Computed values

| compound | symmetry | system | functional | result |
|---|---|---|---|---|
| ZnBeSe2 | Pmn21 | holes | HSE06 + SOC | largest ratio of power factor to scattering time at 300 K 4.1 ×10¹⁰ W/(m K² s); largest ratio of power factor to scattering time at 600 K 14 ×10¹⁰ W/(m K² s); largest ratio of power factor to scattering time at 900 K 26 ×10¹⁰ W/(m K² s) |
| rhombohedral Mg₃MoO₆ | R3 | at 300 K | r2SCAN | frequency at which the normalised accumulated lattice thermal conductivity reaches 50% 81 1/cm; frequency at which the normalised accumulated lattice thermal conductivity reaches 90% 208 1/cm |
| poitevinite (CuSO₄·H₂O) | - | - | r2SCAN and HSE06 | highest polar longitudinal optical phonon frequency 3491 1/cm |
| monoclinic FeB₄O₇ | P2₁/m | - | r2SCAN+U and HSE06 | frequency of the strongest IR mode 1139 1/cm; integrated IR intensity (strongest peak) 1811 km/mol; total IR intensity 12119 km/mol; highest polar longitudinal optical phonon frequency 1355 1/cm |